First-principles data

Q: What does r2SCAN + spin-orbit coupling give for CoNbP [Pnma]?
A: The μ_orb of Co (spins ∥ a) is 0.025 Bohr magnetons.

Q: What does r2SCAN + spin-orbit coupling give for mobile holes (h⁺) in Ba₂F₂S₃Sn [Pnma]?
A: The Seebeck coefficient S at T = 600 K and doping concentration 1e+18 cm⁻³ is 715 uV/K, the Seebeck coefficient S at T = 600 K and doping concentration 1e+19 cm⁻³ is 517 uV/K, the Seebeck coefficient S at T = 600 K and doping concentration 1e+20 cm⁻³ is 322 uV/K and the Seebeck coefficient S at T = 600 K and doping concentration 1e+21 cm⁻³ is 144 uV/K.